Simulation summary

When Sn8Ge7Si (space group P1) is calculated with HISS, the density of states within about 0.4 eV of the Fermi energy is 0.037 states/eV per atom.
We ran optB88-vdW on a Si substitutional on P (SiP) in MgIn₂P₂ (space group P6₃/mmc) (1 in every 16 substituted) and found that its density of states within about 0.4 eV of the Fermi energy is 0.153 states/eV per atom.
We ran DFT (PBEsol) on a neutral Pd-site vacancy (VPd) (next to 3 Au, 6 Pd and 3 Zn) in Pd₅Au₂Zn₂ (space group C2/m) (periodic cell with 36 atoms) and found that its density of states within about 0.4 eV of the Fermi energy is 0.519 states/eV per atom.
When a neutral Cu-on-Al antisite (site 1 of 5) in TiCuAl5 (space group R3m) (28-atom cell) is calculated with MS0, the density of states within about 0.4 eV of the Fermi energy is 0.518 states/eV per atom.